Simulation summary

* Ga3Zn4CuBa2 (space group P-4m2): r²SCAN R at λ = 450 nm 51 %, R at λ = 550 nm 57 %, R at λ = 633 nm 60 %, R at λ = 650 nm 60 %
* Ir3AcGe2 (space group P6/mmm): r²SCAN R at λ = 450 nm 42 %, R at λ = 550 nm 60 %, R at λ = 633 nm 63 %, R at λ = 650 nm 64 %
* Zn17HfCa (space group R3m): r²SCAN R at λ = 450 nm 65 %, R at λ = 550 nm 60 %, R at λ = 633 nm 61 %, R at λ = 650 nm 62 %
* Zr6N5 (space group C2/m): r²SCAN R at λ = 450 nm 65 %, R at λ = 550 nm 69 %, R at λ = 633 nm 70 %, R at λ = 650 nm 69 %
* BiThSb (space group P4/nmm): r2SCAN+rVV10 R at λ = 450 nm 51 %, R at λ = 550 nm 51 %, R at λ = 633 nm 44 %, R at λ = 650 nm 43 %
* Hf2ZrN (space group Cmmm): r²SCAN R at λ = 450 nm 51 %, R at λ = 550 nm 53 %, R at λ = 633 nm 56 %, R at λ = 650 nm 56 %
* InAu10Ba (space group Pmmm): r²SCAN R at λ = 450 nm 48 %, R at λ = 550 nm 57 %, R at λ = 633 nm 62 %, R at λ = 650 nm 62 %
* Au2CuMn (space group P4/mmm): r²SCAN R at λ = 450 nm 44 %, R at λ = 550 nm 53 %, R at λ = 633 nm 62 %, R at λ = 650 nm 65 %
* CoNi3Si2 (space group Ibam): r²SCAN R at λ = 450 nm 51 %, R at λ = 550 nm 54 %, R at λ = 633 nm 56 %, R at λ = 650 nm 56 %
* RuScY2 (space group Imm2): r²SCAN R at λ = 450 nm 48 %, R at λ = 550 nm 49 %, R at λ = 633 nm 48 %, R at λ = 650 nm 49 %
* GeTe (space group R-3m): r2SCAN+rVV10 R at λ = 450 nm 54 %, R at λ = 550 nm 51 %, R at λ = 633 nm 47 %, R at λ = 650 nm 46 %
* B2 TlLi: r²SCAN R at λ = 450 nm 93 %, R at λ = 550 nm 94 %, R at λ = 633 nm 94 %, R at λ = 650 nm 94 %
* Pt3Sc2Y (space group P4/mmm): r²SCAN R at λ = 450 nm 31 %, R at λ = 550 nm 54 %, R at λ = 633 nm 59 %, R at λ = 650 nm 61 %
* La12Ni6Te (space group Im-3): r²SCAN R at λ = 450 nm 49 %, R at λ = 550 nm 54 %, R at λ = 633 nm 55 %, R at λ = 650 nm 55 %
* PtCo2Sb6 (space group P-31m): r²SCAN R at λ = 450 nm 63 %, R at λ = 550 nm 61 %, R at λ = 633 nm 57 %, R at λ = 650 nm 57 %
* Rh5Sc2P2 (space group P4/mmm): r²SCAN R at λ = 450 nm 56 %, R at λ = 550 nm 54 %, R at λ = 633 nm 64 %, R at λ = 650 nm 64 %